Simulation summary

| Formula | Symmetry | Case | Theory | Result |
|---|---|---|---|---|
| trigonal Al3AsSb2 | P3m1 | (0001) in-plane biaxial strain of -2.4% | GGA-PBEsol | lowest optical phonon at the zone centre (negative if imaginary) 42.92 cm⁻¹; mean lattice thermal conductivity at 300 K 24.75 W/(m K); lattice thermal conductivity across the c axis at 300 K 25.71 W/(m K); mean lattice thermal conductivity at 300 K with a single isotope of each element 25.09 W/(m K) |
| Zn7S3Te4 | Imm2 | - | HSE | lowest optical phonon at the zone centre (negative if imaginary) 37.94 cm⁻¹ |
| rhombohedral ZrTeHCl | R3m | - | r2SCAN+D3(BJ) | lowest optical phonon at the zone centre (negative if imaginary) 136.1 cm⁻¹ |
| Sn7C | P-43m | - | GFN1-xTB (tight binding) | lowest optical phonon at the zone centre (negative if imaginary) -66.65 cm⁻¹ |
| orthorhombic CoMn | Pmma | P = 4 GPa | r²SCAN | lowest optical phonon at the zone centre (negative if imaginary) 160.3 cm⁻¹ |
| SiC2N4 | Pn-3m | at 3 GPa | GGA-PBEsol | lowest optical phonon at the zone centre (negative if imaginary) -131.4 cm⁻¹; mean electronic relative permittivity 2.621; long-wavelength refractive index (mean over directions) 1.619; birefringence (extraordinary less ordinary index) 0.000 |
| MoSTe | F-43m | - | GGA-PBEsol | lowest optical phonon at the zone centre (negative if imaginary) 84.48 cm⁻¹ |
| rhombohedral ScSn2SbS5 | R3m | - | rVV10 | lowest optical phonon at the zone centre (negative if imaginary) 25.46 cm⁻¹ |